Simulation summary

Compound & Space group & Theory & Estimated E_abs (Ce³⁺, lowest 4f→5d) [eV] \\
\hline
BaP₂N₄ & Imm2, #44 & PBEsol ΔSCF estimate, scaled to measurement & 3.68 \\